Task: estimate the linear response in PBEsol result for La4P2Br3 (space group #164).
Answer: λ 0.41